First-principles data

formula; symmetry; case; functional; remark; surface energy [J/m2]
HfZn2Al; P4/mmm; (113) face; PBEsol; -; 2.0
MgCo2O4; P4_122; (111) face; r²SCAN; -; 1.7
Li2ZnGeO4; Pmn21; (120) surface; PBEsol; -; 0.7
Ga2Al2Sb3As; C2; (210) face; r²SCAN; -; 0.6
Ti3Re6Al; Amm2; (001) face; PBEsol; -; 2.8
FeNbO4; C2/m; (001) surface; r²SCAN+U; -; 0.7
Cu2SiTe3; Pnma; (100) surface; r²SCAN; -; 0.3
spinel MnCr2S4; Fd-3m; (311) face; r²SCAN; may be polar; 1.0
Cu4Cd2Zn; R-3; (01-12) face; r²SCAN; -; 1.3
Nb19Ge5; P-3; (10-14) face; r²SCAN; -; 2.2
MoTc4Si3; I4/mcm; (101) surface; r²SCAN; -; 2.2
HgGe5Si2SbAs; Imm2; (001) face; r²SCAN; -; 0.1
TaWAs2; P-6m2; (10-12) face; r²SCAN+rVV10; -; 1.9
TbReCo; Cmcm; (001) face; r²SCAN; -; 1.7
Gd2Ir3Zn; R-3m; (02-21) surface; r²SCAN; -; 1.8
TiNbS4; P-3m1; (0001) face; r²SCAN+rVV10; -; 0.2